According to HSE06 (relaxed in HSE06), an O vacancy in amorphous InGaZnO4 of low density (5.24 g/cm³) (168-atom sample no. 8) (remark: a learned potential made the glass; not checked against measurements; the RPA puts such levels lower in energy; corrected for the glass's own relaxation) has a +2/0 transition level depth below the conduction band edge, from the global-minimum site of each charge state of 0.02 eV.